Crystal & Space group & System & Theory & Remark & Result \\
\hline
α-beryllium oxide & - & As at the Be position (As$_\text{Be}$) & r2SCAN & - & unpaired electrons (charge +3) 0.0; unpaired electrons (charge +2) 1; unpaired electrons (charge +1) 0.0; unpaired electrons (charge 0) 1; unpaired electrons (charge -1) 0.0; unpaired electrons (charge -3) 0.0 \\
zinc-blende indium arsenide & - & interstitial Cr atom (Cr$_\text{i}$) & r²SCAN+rVV10 & a lower state may be missing & unpaired electrons (charge +2) 4; unpaired electrons (charge +1) 5; local moment on the Cr atom (charge +2, in its PAW sphere) 3.46 μB; local moment on the Cr atom (charge +1, in its PAW sphere) 3.68 μB \\
MgAl2O4 spinel & Fd-3m & Mo on Mg's site & r2SCAN & the spin is unsure & unpaired electrons (charge +4) 0.0; unpaired electrons (charge +3) 1; unpaired electrons (charge +2) 2; unpaired electrons (charge +1) 3; unpaired electrons (charge 0) 4; unpaired electrons (charge -1) 5 \\
sapphire (alumina) & - & C at the Al position (C$_\text{Al}$) & r2SCAN & - & unpaired electrons (charge +1) 0.0; unpaired electrons (charge 0) 1; unpaired electrons (charge -1) 0.0; unpaired electrons (charge -2) 1; unpaired electrons (charge -3) 0.0; unpaired electrons (charge -4) 1 \\
rutile TiO2 & P42/mnm & As on Ti's site & r2SCAN & - & unpaired electrons (charge +1) 0.0; unpaired electrons (charge 0) 1 \\
2H-tungsten diselenide & - & Ge at the W position (Ge$_\text{W}$) & r²SCAN+rVV10 & a lower state may be missing; the spin is unsure & unpaired electrons (charge +1) 1; local moment on the Ge atom (charge +1, in its PAW sphere) 0.00 μB \\
h-boron nitride & - & interstitial Fe atom (Fe$_\text{i}$) & r²SCAN+rVV10 & a lower state may be missing & unpaired electrons (charge +1) 3; unpaired electrons (charge 0) 2; local moment on the Fe atom (charge +1, in its PAW sphere) 2.88 μB; local moment on the Fe atom (charge 0, in its PAW sphere) 2.07 μB \\
zinc-blende gallium arsenide & F$\bar{4}$3m & Ta at the Ga position (Ta$_\text{Ga}$) & r2SCAN & the spin is unsure & unpaired electrons (charge +2) 0.0; unpaired electrons (charge +1) 1; unpaired electrons (charge 0) 2; local moment on the Ta atom (charge +1, in its PAW sphere) 0.64 μB; local moment on the Ta atom (charge 0, in its PAW sphere) 1.16 μB \\
MgO & Fm-3m & interstitial Au & r2SCAN & the spin is unsure; a lower state may be missing & unpaired electrons (charge +3) 0.0; unpaired electrons (charge +2) 1; unpaired electrons (charge +1) 0.0; unpaired electrons (charge 0) 1; unpaired electrons (charge -1) 0.0; local moment on the Au atom (charge +2, in its PAW sphere) 0.33 μB \\
baddeleyite-type hafnium oxide & - & interstitial Pd atom (Pd$_\text{i}$) & r2SCAN & the spin is unsure; a lower state may be missing & unpaired electrons (charge +2) 0.0; unpaired electrons (charge +1) 1; unpaired electrons (charge 0) 0.0; unpaired electrons (charge -2) 0.0; local moment on the Pd atom (charge +1, in its PAW sphere) 0.65 μB \\
cubic SrTiO3 & Pm-3m & Fe on Sr's site & r2SCAN & - & unpaired electrons (charge +2) 4; unpaired electrons (charge +1) 5; unpaired electrons (charge 0) 4; unpaired electrons (charge -1) 3; local moment on the Fe atom (charge +2, in its PAW sphere) 3.36 μB; local moment on the Fe atom (charge +1, in its PAW sphere) 4.04 μB \\
3C-silicon carbide & F$\bar{4}$3m & interstitial Co atom (Co$_\text{i}$) & r2SCAN & a lower state may be missing & unpaired electrons (charge +3) 0.0; unpaired electrons (charge +2) 1; unpaired electrons (charge +1) 2; unpaired electrons (charge 0) 1; unpaired electrons (charge -1) 0.0; local moment on the Co atom (charge +2, in its PAW sphere) 0.83 μB \\
CuAu-ordered Ga$_{0.5}$Al$_{0.5}$As & P$\bar{4}$m2 & interstitial N atom (N$_\text{i}$), alloy with ordered site occupancies & r2SCAN & the spin is unsure; a lower state may be missing & unpaired electrons (charge +1) 0.0; unpaired electrons (charge 0) 1; unpaired electrons (charge -1) 0.0; local moment on the N atom (charge 0, in its PAW sphere) 0.06 μB \\
β-gallium oxide & C2/m & interstitial W atom (W$_\text{i}$) & r2SCAN & the spin is unsure; a lower state may be missing & unpaired electrons (charge +6) 0.0; unpaired electrons (charge +5) 1; unpaired electrons (charge +4) 2; unpaired electrons (charge +3) 1; unpaired electrons (charge +2) 2; local moment on the W atom (charge +5, in its PAW sphere) 0.86 μB \\
ZnInGaO4 & R3m & interstitial Ti & r2SCAN & the spin is unsure; a lower state may be missing; the guest may have taken a host atom's site & unpaired electrons (charge +4) 0.0 \\
ferroelectric lithium niobate & - & interstitial Mo atom (Mo$_\text{i}$) & r2SCAN & the spin is unsure; a lower state may be missing & unpaired electrons (charge 0) 0.0 \\
ordered Ge$_{0.25}$Si$_{0.75}$ & P$\bar{4}$m2 & Ta at the Ge position (Ta$_\text{Ge}$), alloy with ordered site occupancies & r2SCAN & the spin is unsure & unpaired electrons (charge +1) 0.0; unpaired electrons (charge 0) 1; unpaired electrons (charge -1) 2; local moment on the Ta atom (charge 0, in its PAW sphere) 0.56 μB; local moment on the Ta atom (charge -1, in its PAW sphere) 0.95 μB \\
Dy2O3 & Ia-3 & B on O's site & r2SCAN & 4f moments left out & unpaired electrons (charge -2) 1; unpaired electrons (charge -3) 0.0; local moment on the B atom (charge +4, in its PAW sphere) 0.00 μB; local moment on the B atom (charge +2, in its PAW sphere) 0.03 μB; local moment on the B atom (charge 0, in its PAW sphere) 0.23 μB; local moment on the B atom (charge -2, in its PAW sphere) 0.30 μB \\
Cu2O & Pn-3m & Ta on Cu's site & r2SCAN & the spin is unsure & unpaired electrons (charge +3) 1; unpaired electrons (charge 0) 2; unpaired electrons (charge -1) 1; unpaired electrons (charge -2) 0.0; local moment on the Ta atom (charge +3, in its PAW sphere) 0.27 μB; local moment on the Ta atom (charge 0, in its PAW sphere) 0.66 μB \\
cubic yttrium oxide & Ia$\bar{3}$ & H at the O position (H$_\text{O}$) & r2SCAN & - & unpaired electrons (charge +1) 0.0; unpaired electrons (charge 0) 1; unpaired electrons (charge -1) 0.0 \\
α-quartz germanium dioxide & P3$_{1}$21 & As at the O position (As$_\text{O}$) & r2SCAN & - & unpaired electrons (charge +5) 0.0; unpaired electrons (charge +3) 0.0; unpaired electrons (charge +1) 0.0; unpaired electrons (charge 0) 1; unpaired electrons (charge -1) 0.0; local moment on the As atom (charge 0, in its PAW sphere) 0.41 μB \\
ScAl7N8 & Cm & La on Al's site, an ordered alloy, on the 2a site with 4 N neighbours at a mean 1.91 Å & r2SCAN & - & unpaired electrons (charge +1) 1; unpaired electrons (charge 0) 0.0; unpaired electrons (charge -1) 1; local moment on the La atom (charge -1, in its PAW sphere) 0.15 μB \\
2H-aluminum nitride & - & interstitial Ti atom (Ti$_\text{i}$) & r2SCAN & the spin is unsure; a lower state may be missing & unpaired electrons (charge +4) 0.0; unpaired electrons (charge +3) 1; unpaired electrons (charge +2) 2; unpaired electrons (charge +1) 3; unpaired electrons (charge 0) 2; local moment on the Ti atom (charge +3, in its PAW sphere) 0.80 μB \\
α-aluminum fluoride & - & interstitial Mo atom (Mo$_\text{i}$) & r2SCAN & the spin is unsure; a lower state may be missing & unpaired electrons (charge -2) 2; local moment on the Mo atom (charge +4, in its PAW sphere) 1.76 μB; local moment on the Mo atom (charge +3, in its PAW sphere) 2.64 μB; local moment on the Mo atom (charge +2, in its PAW sphere) 1.84 μB; local moment on the Mo atom (charge +1, in its PAW sphere) 0.91 μB; local moment on the Mo atom (charge 0, in its PAW sphere) 1.83 μB \\
wurtzite GaN & P63mc & interstitial Ni & r2SCAN & a lower state may be missing & unpaired electrons (charge +2) 2; unpaired electrons (charge +1) 1; unpaired electrons (charge 0) 0.0; local moment on the Ni atom (charge +2, in its PAW sphere) 1.37 μB; local moment on the Ni atom (charge +1, in its PAW sphere) 0.74 μB \\
hawleyite (cadmium sulfide) & - & Cr at the Cd position (Cr$_\text{Cd}$) & r2SCAN & - & unpaired electrons (charge +2) 2; unpaired electrons (charge +1) 3; unpaired electrons (charge 0) 4; local moment on the Cr atom (charge +2, in its PAW sphere) 2.10 μB; local moment on the Cr atom (charge +1, in its PAW sphere) 2.74 μB; local moment on the Cr atom (charge 0, in its PAW sphere) 3.33 μB \\
ceria (CeO$_{2}$) & Fm$\bar{3}$m & interstitial As atom (As$_\text{i}$) & r2SCAN & the spin is unsure; a lower state may be missing & unpaired electrons (charge +5) 0.0; unpaired electrons (charge +3) 0.0; unpaired electrons (charge +2) 1 \\
orthorhombic tantalum(V) nitride & - & interstitial Ru atom (Ru$_\text{i}$) & r2SCAN & the spin is unsure; a lower state may be missing & unpaired electrons (charge +6) 0.0; unpaired electrons (charge +5) 1; unpaired electrons (charge +4) 0.0; unpaired electrons (charge +2) 0.0; unpaired electrons (charge +1) 1; unpaired electrons (charge 0) 0.0 \\
ordered inverse spinel zinc orthostannate & P4$_{1}$22 & C at the Zn position (C$_\text{Zn}$), 4a site, CN = 6 (O), d$_{avg}$ = 2.13 Å & r2SCAN & a lower state may be missing & unpaired electrons (charge +2) 0.0; unpaired electrons (charge +1) 1 \\
ordered Hf$_{0.5}$Zr$_{0.5}$O$_{2}$ & P$\bar{1}$ & Cr at the Hf position (Cr$_\text{Hf}$), alloy with ordered site occupancies & r2SCAN & - & unpaired electrons (charge +2) 0.0; unpaired electrons (charge +1) 1; unpaired electrons (charge 0) 2; unpaired electrons (charge -1) 3; unpaired electrons (charge -2) 4; local moment on the Cr atom (charge +1, in its PAW sphere) 1.13 μB \\
alpha-germanium selenide & - & Hf at the Ge position (Hf$_\text{Ge}$) & r²SCAN+rVV10 & the spin is unsure & unpaired electrons (charge +2) 0.0; unpaired electrons (charge +1) 1; local moment on the Hf atom (charge +1, in its PAW sphere) 0.39 μB \\
monoclinic arsenic telluride & - & Cr at the As position (Cr$_\text{As}$), Wyckoff letter i, multiplicity 4, bonded to 6 Te, mean bond length 2.87 Å & r²SCAN+rVV10 & - & unpaired electrons (charge 0) 3; local moment on the Cr atom (charge 0, in its PAW sphere) 2.87 μB \\